Calculated properties

Ge(100)-(2×1) with one OH and one H coadsorbed on each dimer in a non-alternating arrangement along the row, F atom (bonded to Ge of the surface) of reacted XeF2 (split into Xe (with no bond to the surface) and 2 × F (on Ge)), areal coverage of 0.78 per square nanometer by r2SCAN on r2SCAN+rVV10 geometries (remark: other products may be lower) -> Bader charge of F (ground state) -0.77 e, Bader charge of F (with the core hole, counting its charge) -0.04 e, adsorbate's gain of Bader electrons with the core hole (which overstates the charge transfer) 0.24
Ni2Al3 [P-3m1], interstitial F, most stable site, F next to 2 Al, host Ni displaced off the lattice sites by DFT (r2SCAN) -> Bader charge of F -1.00 e, Bader volume of F 11.9 Å³
clean (100)-oriented TiN surface, F atom (bonded to Ti of the surface; one of 3 alike) of reacted SF4 (split into FS (on Ti) and 3 × F (on Ti)), areal coverage of 0.86 per square nanometer by r2SCAN on r2SCAN+rVV10 geometries (remark: other products may be lower) -> Bader charge of F (ground state) -0.66 e, Bader charge of F (with the core hole, counting its charge) 0.01 e, adsorbate's gain of Bader electrons with the core hole (which overstates the charge transfer) 0.45
clean (-111)-oriented monoclinic HfO$_{2}$ surface, F atom (bonded to Cl) of intact adsorbed ClF3, areal coverage of 0.76 per square nanometer by r2SCAN on r2SCAN+rVV10 geometries (remark: at best metastable, as a reacted form is lower; less sure, as electrons probably drifted into a level that the hole pulls down) -> Bader charge of F (with the core hole, counting its charge) 0.09 e, adsorbate's gain of Bader electrons with the core hole (which overstates the charge transfer) 0.48